Simulation summary

At the r2SCAN meta-GGA level, Hf$_3$TiFe$_4$ (space group P4/mmm) shows a lowest zone-center optical phonon frequency (negative if imaginary) of 63.15 cm⁻¹.

According to PET-OMAD-S+D3(BJ) (machine-learned potential), AgScSe$_2$ (space group P3m1) has a formation enthalpy of -1.03 eV/atom.

At the BLYP level, Au$_3$InSb$_2$ (space group Cmcm) (+1% uniaxial strain along [100]) shows a theoretical electronic band gap of 0.00 eV.

At the DFT (PBEsol) level, Hf$_3$TiCr$_2$Si$_4$ (space group Amm2) (+1% uniaxial strain along [100]) shows a theoretical electronic band gap of 0.00 eV.

At the SevenNet-l3i5 (machine-learned potential) level, MnPtCo$_2$ (space group P4/mmm) shows a formation enthalpy of -0.11 eV/atom.

According to v2-sregTM, W$_6$InSn (space group Pm$\bar{3}$) (on the lattice of Nb6InSn) has a theoretical electronic band gap of 0.00 eV.

At the r2SCAN meta-GGA level, TlCuTiSe$_3$ (space group P2$_1$/m) (on the lattice of TlCuTiTe3) shows a theoretical electronic band gap of 0.58 eV.

According to PET-MAD-S 1.6 (machine-learned potential), Fr3YLu2S6 (space group C2/m) has a cell volume per atom of 29.2 Å³/atom.

At the r2SCAN meta-GGA level, Y$_2$Mn$_3$NiSi$_4$ (space group P$\bar{4}$m2) (remark: doubtful) shows a cell volume per atom of 15.8 Å³/atom.

At the PBEsol+DMFT level, MnS$_5$F (space group C2) shows a maximum dynamically screened moment of a d shell in the paramagnetic state of 4.212 μB and a maximum instantaneous local moment of a d shell of 4.299 μB.

At the DFT-LDA level, TiMn$_2$Fe$_5$ (space group I4/mmm) (remark: doubtful) shows a cell volume per atom of 10.4 Å³/atom.

According to DD-r2SCANH, C6H8As2 (space group P21/c) has a theoretical minimum direct energy gap of 2.600 eV.

According to PBEsol+D3, SrGeF (space group R$\bar{3}$m) has a Debye characteristic temperature from elastic data of 334.0 K.

According to DFT (PBEsol), zinc selenate (ZnSeO$_4$) (space group I4$_1$/a) (remark: doubtful: it relaxed to a cell whose proportions differ from the given one's by over 8%) has an electron effective mass m* of 0.39 m_e.

According to r2SCAN+D4, carbon ditelluride (CTe$_2$) (space group R$\bar{3}$c) (at 1 GPa) has a theoretical electronic band gap of 0.99 eV.

At the DFT (PBEsol) level, CaHgAl$_4$Ge$_2$ (space group R$\bar{3}$m) shows a density of states within about 0.2 eV of the Fermi energy of 0.186 states/eV per atom.

At the PET-MAD-S 1.6 (machine-learned potential) level, Cs4Ag2PAs (space group Amm2) (+1.6% biaxial strain in the (100) plane) shows an E(ε) − E(0) of 1.849 meV per atom and an average in-plane normal stress (+ tensile, − compressive) of 0.493 GPa.

According to HSE06 hybrid DFT, Hf2S (space group P63/mmc) (-0.8% uniaxial strain along [1-100]) (remark: doubtful) has a density of states within about 0.2 eV of the Fermi energy of 0.343 states/eV per atom.

At the r2SCAN meta-GGA level, NaSn$_2$As$_2$ (space group R$\bar{3}$m) shows a density of states within about 0.2 eV of the Fermi energy of 0.299 states/eV per atom.

According to MS-PBEl, LaPt$_4$CuGa$_2$ (space group C2/m) has a theoretical electronic band gap of 0.00 eV.

According to AM05, SrMgZnF6 (space group P312) (+1% biaxial strain in the (0001) plane) has a theoretical minimum direct energy gap of 5.458 eV.

At the OFR2 level, Pd$_2$Au$_2$Sn (space group P3m1) (remark: doubtful: it includes the strain energy of another functional's geometry) shows a formation enthalpy of -0.20 eV/atom.

According to BEEF-vdW, InLuGe2O7 (space group C2/m) has an absorption edge at α = 10 μm⁻¹ of 4.072 eV, a spectral reflectance at 589 nm of 10.95 %, a 589 nm refractive index of 1.989, an extinction coefficient k at 589 nm of 0.000, a 193 nm refractive index of 2.076 and an extinction coefficient k at 193 nm of 0.609.

According to DFT (PBEsol), TaMoNiAl (space group F$\bar{4}$3m) (+0.75% uniaxial strain along [001]) has a cell volume per atom of 14.5 Å³/atom.